Simulation summary

| crystal | space group | system | functional | remark | result |
|---|---|---|---|---|---|
| InAu3Se2 | Pmma, #51 | - | HSE06+D3(BJ) | - | theoretical energy band gap 0.00 eV |
| CaSn3O4 | - | sheet, on the lattice of PbSn3O4 | rVV10 | doubtful | electron affinity (EA) 3.80 eV |
| ScPb2NbO6 | Amm2, #38 | -1.5% biaxial strain parallel to (100) | MACE-MPA-0 (machine-learned potential) | - | volume 14.3 Å³ per atom |
| Mg2HgZnS4 | Cm | - | GGA-PBEsol | - | hole effective mass (harmonic mean over directions) 0.757 m0 |